Computed values

| Compound | Symmetry | System | Method | Density of states within about 0.4 eV of the Fermi level [states/eV per atom] |
|---|---|---|---|---|
| Zr3S2Te4 | P3m1 | Se substituting for S (site 1 of 2), 25% Se | r²SCAN+D3(BJ)-ATM | 0.226 |
| SnGe7 | R3 | neutral Ge vacancy (site 3 of 3), 32-atom cell | LDA | 0.270 |
| TaNi6Ga | P-6m2 | neutral Ni vacancy (site 2 of 2), 24-atom cell | optB88-vdW | 0.619 |
| La<sub>2</sub>ScPd<sub>4</sub>Si<sub>3</sub> | No. 115 | neutral V<sub>La</sub> defect, supercell size: 30 atoms | HSE06 | 0.454 |
| Zr<sub>3</sub>Pd<sub>12</sub>In | No. 123 | - | optB88-vdW | 0.171 |
| YSc<sub>4</sub>Hf | No. 38 | Ta<sub>Y</sub> defect, substituted fraction x = 1/6 | r2SCAN | 1.394 |
| Nb<sub>2</sub>Ni<sub>3</sub>Si | No. 194 | - | PBEsol | 1.256 |
| La<sub>2</sub>AsTe | No. 166 | Pb<sub>As</sub> defect, doped with 14.3% lead | r2SCAN | 0.403 |